Calculated properties

KPrSiSe$_4$ (P2$_1$, #4) by r²SCAN -> cell volume per atom 29.5 Å³/atom
C$_2$N$_2$ (Pa-3, #205), (001)-oriented surface, atoms: as cut, against: Si by r2SCAN+rVV10 -> E$_{vac}$ − E$_{VBM}$ (semilocal DFT) 9.49 eV, semilocal EA 4.23 eV